Simulation summary

Crystal, Space group, Theory, Wavenumber ν̃ of the most intense IR line [1/cm], IR intensity of the most intense mode [km/mol], Total integrated IR intensity [km/mol], Highest polar longitudinal optical phonon frequency [1/cm]
Ag2AsPS4, "P1, triclinic", r2SCAN+rVV10 and r2SCAN, 351, 273, 1490, 499
β-technetium trichloride, -, PBEsol+U, 291, 174, 407, 351